Simulation summary

reaction MoH2Cp2* → MoH2(cyclo[CCHCHCHCH])(Cp)* + H* on Mo(321) precovered with 10.8 O per nm², simulation cell of 1.67 nm² in the surface plane by harmonic transition-state theory on rev-vdW-DF2 (remark: this method missed its lab check on clean surfaces' barriers; the barrier may be too low, as DFT didn't follow the whole path; the path may rise further; only an estimate, as no saddle converged; may be too fast, as any rise to the separated fragments isn't counted) → log10 of the probability of reaction per impinging gas molecule at 300 °C, provided the layer does not block it 0.0
N2H4* → NH2NH* + H* on Rh(111) precovered with 11.9 F/nm², simulation cell of 1.01 nm² in the surface plane by harmonic transition-state theory on optB88-vdW//rev-vdW-DF2 (remark: the same calculation in rev-vdW-DF2 missed its lab check on clean surfaces' barriers; a lower path, on which other bonds change too, may exist; any barrier to entering the layer is left out) → log10 of the probability of reaction per impinging gas molecule at 300 °C, provided the layer does not block it 0.0
reaction Ru(dmbd)(CO)3* → Ru(dmbd)(CO)2* + CO* on Ru(10-15) precovered with 5.9 CO per nm², 1.69 nm² cell, dmbd: 2,3-dimethylbutadiene by harmonic transition-state theory on r2SCAN+rVV10//rev-vdW-DF2 (remark: the same calculation in rev-vdW-DF2 missed its lab check on clean surfaces' barriers; any barrier to entering the layer is left out; no saddle, and the path may rise further; may be too fast, as any rise to the separated fragments isn't counted) → log10 of the probability of reaction per impinging gas molecule at 300 °C, provided the layer does not block it 0.0